Simulation summary

PBEsol gives a (001)-oriented ZrCuGe surface in Pnma (d_slab = 7.3 Å) a specific surface energy of 2.26 J m⁻².
BEEF-vdW gives a (101)-oriented MgZr₅Zn₄ surface in P4/mmm (d_slab = 13.0 Å) (remark: doubtful: it includes the strain energy of another functional's geometry) a specific surface energy of 1.66 J m⁻².
PBEsol gives a (100)-oriented Hf₂Ni₂Zn₃ surface in C2/m (d_slab = 4.1 Å) a specific surface energy of 2.08 J m⁻².
MACE-MPA-0 (machine-learned potential) predicts that a (001)-oriented FeAs₄ surface in C2/m (d_slab = 9.3 Å) has a specific surface energy of 0.93 J m⁻².
r2SCAN+rVV10 gives a (110)-oriented Pb₆S₅Te surface in P2/m (d_slab = 7.3 Å) a specific surface energy of 0.47 J m⁻².
r2SCAN gives a (101̄0)-oriented Sc₃Pd₂In₃ surface in P6̄2m (d_slab = 19.2 Å) a specific surface energy of 1.52 J m⁻².
As measured, ZrO2 (monoclinic, P21/c) has a mean surface energy of 1.9 J/m² (surface enthalpy, derived from experimental data). LDA gives the (110) surface of anatase-type ZrO2 in I41/amd (5.7 Å film) (remark: doubtful: it includes the strain energy of another functional's geometry) a specific surface energy of 1.62 J m⁻².
PBEsol gives the (010) surface of Al2B3As3Sb2 in Imm2 (3.7 Å film) (remark: doubtful: the cells may differ in a second way, such as a distortion that only some of them made, so their differences needn't come from the stated change) a specific surface energy of 0.55 J m⁻².
SevenNet-l3i5 (machine-learned potential) gives the (100) surface of HfZr2Ga2 in P4/mbm (7.2 Å film) a specific surface energy of 1.63 J m⁻².
r2SCAN gives a (100)-oriented RhAl₈ surface in I4/mmm (d_slab = 16.8 Å) a specific surface energy of 1.09 J m⁻².
r2SCAN gives a (112̄0)-oriented Ga₄AlAs₃Sb₂ surface in R3m (d_slab = 4.1 Å) a specific surface energy of 0.48 J m⁻².
r2SCAN predicts that a (001)-oriented SrPd₅Bi₂ surface in Immm (d_slab = 11.5 Å) has a specific surface energy of 0.96 J m⁻².
PBEsol gives a (010)-oriented La₆Te₃SeS₂ surface in C2/m (d_slab = 6.4 Å) a specific surface energy of 0.94 J m⁻².
r2SCAN gives a (100)-oriented MgPb₄Se₅ surface in C2/m (d_slab = 12.2 Å) a specific surface energy of 0.37 J m⁻².
LDA predicts that the (010) surface of MgY2Te4 in C2/m (6.4 Å film) (remark: doubtful: it includes the strain energy of another functional's geometry) has a specific surface energy of 0.70 J m⁻².
HSEsol gives a (001)-oriented CrCu₈ surface in I4/mmm (d_slab = 3.6 Å) (remark: doubtful: it includes the strain energy of another functional's geometry) a specific surface energy of 1.60 J m⁻².
MACE-MPA-0 (machine-learned potential) gives a (100)-oriented Zr₂PtNi₂ surface in P4/mbm (d_slab = 3.4 Å) a specific surface energy of 1.88 J m⁻².
BEEF-vdW gives a (100)-oriented TiTaMo₃ surface in Fmm2 (d_slab = 9.5 Å) (remark: doubtful: it includes the strain energy of another functional's geometry) a specific surface energy of 3.04 J m⁻².
PBEsol gives a (110)-oriented Ti₂WAl surface in P4/mmm (d_slab = 4.6 Å) a specific surface energy of 2.39 J m⁻².
HSE03 predicts that a (112̄0)-oriented TaWN₂ surface in P3m1 (d_slab = 7.5 Å) (remark: doubtful: it includes the strain energy of another functional's geometry) has a specific surface energy of 1.19 J m⁻².
r2SCAN+D4 gives a (112̄0)-oriented CsCaInBr₆ surface in P312 (d_slab = 7.2 Å) a specific surface energy of 0.18 J m⁻².
PBEsol gives a (100)-oriented LaCu₂ surface in I4₁/amd (d_slab = 11.9 Å) a specific surface energy of 1.20 J m⁻².
HISS predicts that the (110) surface of NiAl4 in I4/mmm (7.8 Å film) (remark: doubtful: it includes the strain energy of another functional's geometry) has a specific surface energy of 1.46 J m⁻².
HSE06 gives a (112̄0)-oriented Ga₃AlN₂P₂ surface in R3m (d_slab = 8.8 Å) (remark: doubtful: it includes the strain energy of another functional's geometry) a specific surface energy of 0.46 J m⁻².
PBEsol+SOC gives the (110) surface of CoNiCuAl3 in P4mm (4.1 Å film) a specific surface energy of 1.86 J m⁻².
LDA (VWN) gives a (001)-oriented ScAu₃ surface in Pmmn (d_slab = 14.9 Å) (remark: doubtful: it includes the strain energy of another functional's geometry) a specific surface energy of 1.41 J m⁻².
PET-OMAD-S (machine-learned potential) gives a (110)-oriented TaMo₃ surface in Fm3̄m (d_slab = 6.7 Å) a specific surface energy of 3.04 J m⁻².
bond-order (force field) predicts that the (010) surface of Cd2ZnTe3 in Cc (20.2 Å film) has a specific surface energy of 0.63 J m⁻².
HISS predicts that a (001)-oriented Co₈Ga surface in I4/mmm (d_slab = 5.2 Å) (remark: doubtful: it includes the strain energy of another functional's geometry) has a specific surface energy of 1.27 J m⁻².
rev-vdW-DF2 predicts that a (100)-oriented Cu₂HfS₃ surface in P2₁/m (d_slab = 12.1 Å) (remark: doubtful: it includes the strain energy of another functional's geometry) has a specific surface energy of 0.43 J m⁻².
PBEsol predicts that a (100)-oriented CaIr₂SiGe surface in I4mm (d_slab = 6.2 Å) has a specific surface energy of 1.86 J m⁻².
PBEsol gives a (101̄0)-oriented Mg₅Bi surface in R32 (d_slab = 4.8 Å) a specific surface energy of 0.64 J m⁻².